Computed values

Within r²SCAN+rVV10, the reaction Ti(NMe2)4 → Ti(NMe2)3* + NMe2* (dissociative adsorption) on unpassivated Mo(110) surface (1.12 nm² simulation cell) is found to have a R(Ti-N) in the transition-state geometry, bond broken of 2.61 angstrom and a lower bound on ν_imag at the transition state of 70 cm-1.